- amorphous indium tin zinc oxide (In:Sn:Zn = 1:1:1 in atomic ratio) with interstitial hydrogen, EF at the CBM, referenced to ½H2: HISS (remark: a learned potential made the glass; the activation energy is too high, to judge by measurements on In-Ga-Zn oxides) standard deviation across samples of the minimum formation energy plus long-range diffusion barrier, charge +1 0.09 eV
- amorphous indium gallium zinc oxide (In:Ga:Zn = 10:1:1 in atomic ratio) with interstitial hydrogen, EF at the CBM, referenced to ½H2: HISS (remark: a learned potential made the glass; the activation energy is too high, to judge by measurements) standard deviation across samples of the minimum formation energy plus long-range diffusion barrier, charge +1 0.09 eV
- interstitial H in amorphous In-W-Zn oxide (In:W:Zn = 3:1:2), Fermi level at the conduction band minimum, against ½H2: HSE06 (relaxed in HSE06) (remark: a learned potential made the glass; the activation energy is too high, to judge by measurements on In-Ga-Zn oxides) standard deviation across samples of the minimum formation energy plus long-range diffusion barrier, charge +1 0.07 eV
- interstitial H in amorphous In-Ga oxide (In:Ga = 1:5), Fermi level at the conduction band minimum, against ½H2: HSE06 (relaxed in HSE06) (remark: a learned potential made the glass; the activation energy is too high, to judge by measurements) standard deviation across samples of the minimum formation energy plus long-range diffusion barrier, charge +1 0.12 eV